DFT results

Crystal & Space group & System & Method & Remark & Result \\
\hline
α-Ga2O3(0001) surface & - & 6.8 Å thick film & DFT-LDA & doubtful: it includes the strain energy of another functional's geometry & surface energy 1.3 J/m² \\
Ti2AlC MAX phase & - & Zn substitutional on Al, doped with 25% zinc & DFT (PBEsol) & - & density of states within about 0.4 eV of the Fermi level 0.483 states/eV per atom \\
ordered In0.5Al0.5P0.5Sb0.5 & Pmm2, No. 25 & neutral In-on-Al antisite, supercell size: 32 atoms, reference: pure elements & DFT (PBEsol) & - & formation energy 0.4 eV \\
S-phase MgCuAl2(001) surface & - & 14.1 Å thick film & DFT (PBEsol) & - & density of states within about 0.2 eV of the Fermi level 0.377 states/eV per atom \\